DFT results

Crystal  Space group  Functional  Remark  Enthalpy of formation [eV/atom]
Mg$_{2}$Pt$_{3}$Fe  P4/mmm  SOGGA  -  -0.5
Mg$_{2}$Co$_{5}$Fe  I4/mmm  DFT (PBEsol)  -  0.1
Ga$_{4}$HgAs$_{4}$S  R3m  DFT (r2SCAN)  -  -0.4
GaRbBr$_{6}$  P1  DFT (r2SCAN)  -  -1.2
Pd6In2SnSb  P-6m2  DFT (PBEsol)  -  -0.4
Al$_{4}$In$_{2}$P$_{3}$Sb$_{3}$  P3m1  DFT (PBEsol)  -  -0.2
SrGa$_{2}$O$_{4}$ (strontium gallate)  Pnma  DFT (PBEsol)  -  -2.2
NiGeO$_{2}$  P1  AM05  doubtful: it includes the strain energy of another functional's geometry  -0.9